First-principles data

| formula | space group | system | method | result |
|---|---|---|---|---|
| trigonal Ta₂SrO₆ | P3̄1m, #162 | (112̄0) surface, d_slab = 7.9 Å | DFT (r2SCAN) | electron affinity (EA) 3.09 eV |
| rhombohedral AlZn₄ | R3̄m, #166 | (0001) surface, d_slab = 10.9 Å | DFT (LDA) | N(E) within ~0.2 eV of E_F 0.324 states/eV per atom |
| cubic Zn₂PtZr | F4̄3m, #216 | Ag(Zn) defect (next to 4 Pt and 4 Zn), 1 out of 16 | BEEF-vdW | N(E) within ~0.4 eV of E_F 0.455 states/eV per atom |
| trigonal Bi₃Pt₂Te | P3̄, #147 | Pb(Pt) defect (next to 6 Bi), 1 out of 12 | hybrid DFT (HSE06) | N(E) within ~0.4 eV of E_F 0.373 states/eV per atom |